r2SCAN+rVV10 run on free-standing wz-ZnO(10-10) (bulk space group P6_3mc, thickness of 5 cation layers), bare surfaces (remark: not checked against measurements) finished: longitudinal surface stress along the 3.23 Å edge of the surface cell (negative if compressive) = -1.55 N/m, surface stress ⊥ 3.23 Å cell edge (+ tensile, − compressive) = -1.23 N/m, abs. shear surface stress (along the 3.23 Å cell axis) = 0.00 N/m